DFT results

The band of the symmetric C-H stretch of CH2 bonded to C and Si (one mode per cell) at the reacting site after the step O-H* + Si(nPr)Cl3 → O-Si(nPr)Cl2* + HCl on alpha-cristobalite SiO2 (101) surface carrying 4.9 × 10¹⁴ single silanols/cm² (cell area 1.6 nm²) was studied in r²SCAN+rVV10 (remark: such values missed their lab check in r2SCAN+rVV10; the product may have lower forms), where its ω_harm equals 2997 cm-1, its anharmonic wavenumber ν̃_anh (Morse approximation) equals 2867 cm-1 and its harmonic wavenumber with deuterium substituted for hydrogen equals 2179 cm-1.
Within PBEsol, the band of the bend of NH bonded to two Si (2 modes per cell) at the reacting site before the step N-H* + SiH2I2 → N-SiH2I* + HI on NH2/NH-terminated β-Si3N4(0001) (6.0 NH2 nm⁻², 6.0 NH nm⁻²) (cell area 1.5 nm²) (remark: such values missed their lab check in r2SCAN+rVV10) is found to have an intensity-weighted mean harmonic frequency of 1183 cm-1.
Within PBEsol at r²SCAN's lattice, a nearest-neighbor H_{i}–Sn_{Hf} pair in monoclinic HfO2 in P21/c (charge -1, C1 symmetry, local vibrational mode: the 2nd highest of 3) is found to have a harmonic vibrational wavenumber of 1314 cm-1.
Within PBEsol, the band of the O-H stretch of weakly hydrogen-bonded OH bonded to Ga (one mode per cell) on amorphous InGaZnO4 with 6.9 OH/nm² (cell area 1.2 nm²) (remark: such values missed their lab check in r2SCAN+rVV10; one small patch, and a learned potential made the glass) is found to have an ω_harm of 3482 cm-1.
A vacancy of O next to interstitial H in monoclinic ZrO2 in P21/c (charge 0, at a 3-fold site of O, C1 symmetry, local vibrational mode: the highest of 2) was studied in HSE06 at r²SCAN's lattice (remark: the H fills the vacancy), where its harmonic vibrational wavenumber equals 1386 cm-1.
The band of the bend of SiH bonded to Cl and two Ge (the higher in wavenumber of 2 such; one mode per cell) at the reacting site before the step Cl* + H* → HCl(g) (with both atoms from the first of two neighbouring top atoms that aren't dimerised (SiH-Cl and SiH-H); each site atom also has an outer H) on otherwise H-covered Ge(001)-2×1, with its top layer of Si (cell area 2.6 nm²) was studied in rev-vdW-DF2, where its ω_harm equals 725 cm-1.
Within PBEsol at r²SCAN's lattice, a nearest-neighbor H_{i}–Si_{Ga} pair in zinc-blende GaAs (charge 0, C3v symmetry, local vibrational mode: the 3rd highest of 3, 2-fold degenerate) is found to have a harmonic vibrational frequency (64-site supercell, single k-point) of 384 cm-1.
A gain peak (mostly the Si-H stretch of SiH3 bonded to C; the higher in wavenumber of 2 such) in the infrared difference spectrum (after less before, reacting groups only, field normal to the surface, 20 cm-1 line width) of the step SiH4(g) → SiH3* + H* (at two bonded surface atoms (bare Si and bare C)) on otherwise H-covered 4H-SiC(11-20) (1.1 nm² cell) was studied in r²SCAN+rVV10 (remark: the product may have lower forms), where its ω_harm equals 2275 cm-1.
Within rev-vdW-DF2, the band of the C-H stretch of CH3 bonded to N (the highest in wavenumber of 5 such; one mode per cell) at the reacting site after the step Hf(NMe2)4 → Hf(NMe2)3* + NMe2* on clean Ru(0001) surface (cell area 1.0 nm²) (remark: such values missed their lab check in r2SCAN+rVV10; the product may have lower forms) is found to have an ω_harm of 3029 cm-1.
The band of the umbrella of CH3 bonded to Ge (one mode per cell) at the reacting site after the step SiH3CH3(g) → SiH3* + CH3* (at neighbouring atoms of two dimers in one row (bare Ge and bare Ge)) on otherwise H-passivated Si(001)-(2×1) surface (cell area 2.4 nm²) was studied in PBEsol (remark: the product may have lower forms), where its ω_harm equals 1179 cm-1.
Within ωB97X-D3(BJ), gaseous ZrF2Cl⁻ (singlet, anion of: chlorodifluorozirconium) is found to have an ω_1 (harmonic, 6 modes in ascending order) of 94 cm-1, an ω_2 (harmonic, 6 modes in ascending order) of 96 cm-1, an ω_3 (harmonic, 6 modes in ascending order) of 136 cm-1, an ω_4 (harmonic, 6 modes in ascending order) of 341 cm-1, an ω_5 (harmonic, 6 modes in ascending order) of 581 cm-1 and an ω_6 (harmonic, 6 modes in ascending order) of 599 cm-1.
The band of the O-H stretch of weakly hydrogen-bonded OH bonded to two Al (mixed with the O-H stretch of hydrogen-bonded OH bonded to two Al; one mode per cell) at the reacting site after the step O-H* + MoF6 → O-MoF5* + HF on (0001)-oriented α-Al2O3 with a hydroxylated surface (15.3 bridging OH sites/nm²) (cell area 1.4 nm²) was studied in r²SCAN+rVV10 (remark: such values missed their lab check in r2SCAN+rVV10; the product may have lower forms), where its ω_harm equals 3796 cm-1 and its harmonic wavenumber with deuterium substituted for hydrogen equals 2763 cm-1.